CuYSrS3 (Cmcm, orthorhombic) by DFT-r2SCAN (remark: elastically unstable) -> elastic tensor component C44 -1.8 GPa, elastic tensor component C55 38.2 GPa, elastic tensor component C66 46.1 GPa
AlRhNb (P6_3/mmc, hexagonal) by DFT-r2SCAN -> NN Rh–Al separation 2.59 Å, minimum Nb–Nb interatomic distance 2.61 Å
LiCsB2Br8 (R-3, rhombohedral) by r2SCAN+rVV10 -> ab-plane effective electron mass 1.1 m_e, electron effective mass along the c axis 26 m_e
CrMg2Br6 (C2/m, monoclinic) by r2SCAN+U+rVV10 -> conduction-band effective mass along b 7.8 m_e, a-axis electron effective mass 11 m_e
GaMoHf2 (P4/mmm, tetragonal) by DFT-r2SCAN (remark: metallic, and in good metals electrons carry most of the heat) -> Pugh's ratio B/G 2.23, speed of sound (longitudinal) 4.37 km/s, sound velocity vT (shear mode) 2.32 km/s, average elastic wave velocity vm 2.59 km/s, ΘD 292 K, κL,min 0.72 W/m·K
PtLaRbO3 (C2/m, monoclinic) by DFT-r2SCAN -> Rb 4p orbital occupancy per atom 5.9, occupied Rb 4p band centre relative to the VBM -11.17 eV, La 5d orbital occupancy per atom 1.2, occupied La 5d band centre relative to the VBM -3.84 eV, La 4f orbital occupancy per atom 0.2, occupied La 4f band centre relative to the VBM -2.67 eV
Sr3Ba3As2P4 (P-62m, hexagonal) by r2SCAN+SOC -> valence-band spin splitting 0.00 meV, SOC-induced conduction-band spin splitting 0.00 meV
Zn2Pd9Co (P4/mmm, tetragonal) by DFT-r2SCAN -> plasma frequency 3.82 eV, Fermi velocity vF (rms) 2.84 ×10⁵ m/s, product of electrical resistivity ρ and carrier mean free path λ 11.6 ×10⁻¹⁶ Ω m², ħω_p,min 2.36 eV, Drude plasma energy (maximum over directions) 4.37 eV, figure of merit ρλ along the optimal transport axis 9.19 ×10⁻¹⁶ Ω m²
V6Cr5Ge (Immm) by DFT-r2SCAN -> V 3d orbital occupancy per atom 3.9, band center ε_3d − EF of occupied V states -1.66 eV, Cr 3d orbital occupancy per atom 5.2, band center ε_3d − EF of occupied Cr states -1.66 eV, Ge 4s orbital occupancy per atom 1.3, band center ε_4s − EF of occupied Ge states -9.71 eV
Pa2MnCdO8 (C2, monoclinic) by DFT-r2SCAN -> ⟨V_Bader⟩(Cd) 13.7 Å3, ⟨V_Bader⟩(Mn) 7.3 Å3, ⟨V_Bader⟩(Pa) 15.0 Å3, ⟨V_Bader⟩(O) 12.2 Å3
Au4ICl3 (Cmm2) by DFT-HSE06 -> calculated lowest direct bandgap 2.52 eV, calculated Eg (with SOC) 2.45 eV, calculated lowest direct energy gap with spin–orbit effects 2.45 eV
Ag2RuLa8 (C2/m, monoclinic) by DFT-r2SCAN -> Im ε_inter at ħω = 0.5 eV 99, Im ε_inter at ħω = 0.75 eV 62, Im ε_inter at ħω = 1 eV 48, Im ε_inter at ħω = 1.25 eV 37, Im ε_inter at ħω = 1.5 eV 28, Im ε_inter at ħω = 2 eV 20